First-principles data

Q: What does SG4 give for Y4Ni2SnGe4 in P-1?
A: The density of states within about 0.4 eV of the Fermi level is 0.492 states/eV per atom.

Task: estimate the r²SCAN result for the (10-10) surface plane of TaRuCo in P63/mmc (slab thickness = 14.6 Å).
Answer: density of states within about 0.2 eV of the Fermi level 0.496 states/eV per atom, spin polarisation near the Fermi level -19.36 % and largest spin moment on one atom 1.438 μB

Task: estimate the PBEsol result for Mg4Pt2GaSi in P-6m2 (remark: without LO-TO splitting).
Answer: top optical phonon 330 cm-1

Q: What does HSE06 give for Al substituting for Sc (site 3 of 4) in YSc7N8 in Pmmm (1 in 14)?
A: The computed widest gap near the Fermi level is 1.031 eV and the computed gap between filled and empty levels is 1.031 eV.

Task: estimate the PBEsol result for Nb4Co2Ag in Cmmm.
Answer: volume 15.1 Å³/atom

Task: estimate the LDA result for the (1 0 0) surface plane of Mg5Sb in Cmmm (slab thickness = 8.9 Å).
Answer: work function 3.46 eV

Q: What does rVV10 give for a nanosheet of MnGeTe3 in R-3 (2 ML) (remark: doubtful: this method may have relaxed the cell to another structure than the given one)?
A: The cleavage energy is 0.33 J/m2.

Task: estimate the r²SCAN result for Sb_Se in Cd3S2Se in Fdd2 (substitution level 1/4) (remark: doubtful: the moment doesn't fit the electron count, so bands are partly filled on this k-mesh).
Answer: net spin moment of the cell 0.778 μB and largest spin moment on one atom 0.242 μB

Q: What does LDA give for Ga substituting for Ge in GeBiTe3 in P-1 (1 in 6) (remark: doubtful: it includes the strain energy of another functional's geometry)?
A: The substitution energy is -0.21 eV.

Q: What does HSE06 give for CaCu4As2 in P42/mnm?
A: The computed band gap is 0.00 eV.

Task: estimate the HSE06 result for the (110) surface of Ge in P42/mnm (9.2 Å film, hydrogen-capped).
Answer: computed band gap 2.16 eV

Q: What does optB86b-vdW give for the (11-20) surface of KOsF6 in R-3 (11.3 Å film)?
A: The electron affinity is 6.36 eV.

Q: What does SCAN+rVV10 give for the (100) surface of AlBP2 in Pmn21 (12.1 Å film)?
A: The ionization energy is 5.47 eV.

Task: estimate the r²SCAN result for Sn_Zn in Mg4NiZn in Fmmm (substitution level 1/4).
Answer: density of states within about 0.4 eV of the Fermi level 0.373 states/eV per atom

Q: What does r2SCAN+rVV10 give for Ti_Al (site 2 of 2) in In3AlAs4 in Cm (substitution level 1/6)?
A: The computed widest gap near the Fermi level is 0.230 eV and the computed gap between filled and empty levels is 0.230 eV.

Q: What does HSE06 give for neutral Va_Rb (5-fold site) in RbSO2H in C2/m (40 atoms per supercell)?
A: The computed widest gap near the Fermi level is 3.371 eV, the computed gap between filled and empty levels is 0.990 eV, the net spin moment of the cell is 0.999 μB and the largest spin moment on one atom is 0.520 μB.

Task: estimate the vdW-DF2 result for Cd_Hg (site 2 of 2) in Hg2Zn3Se4Te in Cm (substitution level 1/6).
Answer: computed gap between filled and empty levels 0.000 eV

Q: What does HSE06 give for Pb substituting for Al (next to 5 Al, 4 Ni and 4 Pt) in RhPtNiAl3 in P4mm (1 in 12)?
A: The density of states within about 0.4 eV of the Fermi level is 0.249 states/eV per atom.

Task: estimate the HSE06 result for the (0 0 1) surface plane of Ta8Pt in Fmmm (slab thickness = 20.5 Å).
Answer: computed band gap 0.00 eV

Q: What does r2SCAN+SOC give for the (1 1 0) surface plane of Ta2Se3 in P21/m (slab thickness = 11.9 Å) (remark: doubtful: it includes the strain energy of another functional's geometry)?
A: The surface energy is 1.19 J/m2.

Q: What does PBEsol give for a (100) thin film of Rb2AuCuTe2 (~8 Å thick, indexed on the ordered crystal's axes)?
A: The computed smallest direct gap is 1.301 eV.

Task: estimate the r²SCAN result for a neutral Mg-on-Pd antisite (site 3 of 4) in Ca3MgPd8 in Cm (36-atom cell, from the pure elements).
Answer: defect formation energy -0.12 eV

Task: estimate the PBEsol result for Te_Cl in Rb2NbCl6 in Fm-3m (substitution level 1/24).
Answer: substitution energy 1.99 eV

Task: estimate the r2SCAN+D3(BJ) result for neutral Va_In in Zr6RuIn in R-3 (32 atoms per supercell).
Answer: density of states within about 0.4 eV of the Fermi level 0.951 states/eV per atom